Calculated properties

At the vdW-DF-cx level, monoclinic MnCaF₆ (space group C2/m) (remark: doubtful) shows a hole conductivity effective mass (directional harmonic mean) of 6.475 m_e.